We ran r2SCAN on HSE06 geometries on the Al_Y–Ca_Y complex in cubic yttrium oxide (charge 0, spin 1/2, on the Y site with 6 O at a mean 2.28 Å and the Y site with 6 O at a mean 2.28 Å, about C1 symmetry, nucleus: Y with 6 O at 2.24 to 2.35 Å, 5.0 Å from the atom with the most spin) (remark: a lower, rearranged state exists; the isotropic part lacks core polarization) and found that its ⁸⁹Y Fermi contact coupling a_iso is -0.55 MHz and its Y-89 axial HFCC b (A∥ = a_iso + 2b) is -0.60 MHz.
When the N_O–Y_Hf complex in monoclinic hafnium oxide (space group P21/c) (charge +3, spin 1/2, on the O site with 3 Hf at a mean 2.08 Å, about C1 symmetry, nucleus: Y with 6 O at 2.11 to 2.30 Å and 1 N at 2.95 Å, part of the defect, 2.95 Å from the atom with the most spin) is calculated with r2SCAN on HSE06 geometries (remark: the isotropic part lacks core polarization), the ⁸⁹Y Fermi contact coupling a_iso is 0.98 MHz and the Y-89 axial HFCC b (A∥ = a_iso + 2b) is -0.12 MHz.